DFT results

When a nitrogen-for-oxygen substitution in rhombohedral perovskite AlLaO3 is calculated with DFT-HSE06, the nearest-neighbour N–O distance, charge state +3 is 1.44 Å, the off-centre displacement of the N atom at charge +3 is 1.38 Å, the nearest-neighbour N–Al distance, charge state 0 is 1.94 Å, the off-centre displacement of the N atom at charge 0 is 0.02 Å, the nearest-neighbour N–Al distance, charge state -1 is 1.89 Å and the off-centre displacement of the N atom at charge -1 is 0.02 Å.